strontium bismuth osmium oxide Sr$_2$BiOsO$_6$ [#12] by r²SCAN -> hole effective mass at 6° from the normal to the ab plane 1.8 m0, hole effective mass at 6° from the a axis 3.5 m0, b-axis hole effective mass 4.0 m0
CaInSn$_2$ intermetallic [#123] by r²SCAN -> shear modulus 15.2 GPa, tensile modulus 41.3 GPa, Poisson's ratio ν 0.35, ρ 6.19 g/cm3, inverse volume compressibility 47.4 GPa, elastic anisotropy index Aᵁ 0.27
triclinic SrIn₂UBr₈ [P1̄, triclinic] by r2SCAN+U -> magnetic moment 0.17 μ_B/atom
LiIr(SO$_4$)$_2$ [#12] by r²SCAN -> electron effective mass m$_e$* along the b direction 0.63 m0, effective electron mass at 14° to the ab-plane normal 6.4 m0, m$_e$* at 14° from a 14 m0
vanadium nickel silicide VNi$_{14}$Si [#123] by r²SCAN -> V atomic magnetic moment μ(V) -0.60 Bohr magnetons
Sr$_2$Pt$_3$Au$_4$ intermetallic [#69] by r²SCAN -> L* 79, CIELAB a* 1, b* (CIELAB color) 2, C* 2
C$_{10}$H$_{16}$N$_8$O$_3$ [#80] by r2SCAN with spin–orbit coupling -> energy separation of the spin-split valence bands 0.00 meV, spin-orbit-induced spin splitting in the conduction band 0.00 meV
gold tin antimonide Au$_4$SnSb [#1] by r²SCAN -> elastic constant C$_{44}$ 18.4 GPa, elastic constant C$_{55}$ 9.3 GPa, elastic constant C$_{66}$ 17.1 GPa, elastic constant C$_{14}$ -6.1 GPa, elastic constant C$_{15}$ 0.4 GPa, elastic constant C$_{16}$ 0.1 GPa